DFT results

Compound & Symmetry & System & Method & E_sol(Sc_Nb) [eV] & ΔH_sol(Sc on Nb site) at saturation [eV] & Relaxation volume of Sc on the Nb site [Å3] \\
\hline
Mo2Nb2C3 & C2/m & isolated Sc solute atom & DFT (PBEsol) & -1.83 & -0.58 & 0.2 \\